Simulation summary

Calculations on the oxygen-vacancy–fluorine complex near the interface of m-HfO2(001) grown on a-SiO2 (6.2 Å deep in a-SiO2, measured from interface 1) with DFT-r2SCAN (remark: one site in one model; not checked against measurements) yield a binding energy (positive if bound) relative to interstitial F 4.7 Å into the amorphous SiO2 (Fermi level at mid-gap of monoclinic HfO2) of 2.53 eV and a binding energy (positive if bound) relative to interstitial F 4.7 Å into the amorphous SiO2 (Fermi level at the CBM of monoclinic HfO2) of -0.32 eV.
With DFT-r2SCAN, we obtain for O vacancy with added F near the amorphous Al2O3/amorphous SiO2 interface (0.6 Å deep in a-Al2O3, measured from interface 1) (remark: one site in one model; a lower structure may be missing; includes a wider rearrangement of the stack; an unsure charge correction; not checked against measurements) a binding energy of F relative to interstitial F at 4.7 Å into the amorphous SiO2, positive for bound, EF at the a-Al2O3 VBM of 4.37 eV.